At the r²SCAN+rVV10 level, Hf0.5Zr0.5O2:Sc,P (6.25 and 6.25 cat%, respectively) in the monoclinic P21/c phase (0 GPa, Hf14Zr14Sc2P2O64 quasirandom supercell, single configuration) (remark: not checked against measurements) shows an energy difference from the polar Pca2_1 phase, E − E(Pca2_1) of -46.8 meV per formula unit.

At the DFT-r2SCAN level, Sc-doped antipolar orthorhombic Pbca Hf0.75Zr0.25O2 with 6.25% Sc on the cation sites and 1.56% charge-compensating O vacancies on the O sites (0 GPa, Hf23Zr7Sc2O63 quasirandom supercell, single configuration) (remark: not checked against measurements) shows an energy difference from the polar Pca2_1 phase, E − E(Pca2_1) of -12.8 meV per formula unit.

According to DFT-PBEsol, Hf0.5Zr0.5O2:Al,W (12.5 and 6.25 cat%, respectively) in the monoclinic P21/c phase (0 GPa, Hf13Zr13Al4W2O64 quasirandom supercell, single configuration) (remark: not checked against measurements) has an energy difference from the polar Pca2_1 phase, E − E(Pca2_1) of -68.3 meV per formula unit.

According to r²SCAN+rVV10, the nonpolar orthorhombic Pbcn polymorph of Hf0.5Zr0.5O2 at cation fractions of 3.12% Ge and 3.12% Ce (0 GPa, Hf15Zr15GeCeO64 quasirandom supercell, single configuration) (remark: not checked against measurements) has an energy difference from the polar Pca2_1 phase, E − E(Pca2_1) of 73.0 meV per formula unit.